DFT results

[ωB97M-V/SMD//B3LYP-D4 with no outer waters] aqueous [Bi(H2PO4)2(H2O)4]⁺, distorted pentagonal pyramidal, singlet, ligand bound by 2 phosphoryl O, protonated at phosphoryl O ×4; ligand, in any protonation state: phosphate: min. WBO(Bi–O_phosphoryl) = 0.36, max WBI(Bi–O_phosphoryl) to the ligand = 0.52, Bi–Ow Wiberg bond index (min) = 0.20, greatest Bi–Ow Wiberg index among the water ligands = 0.27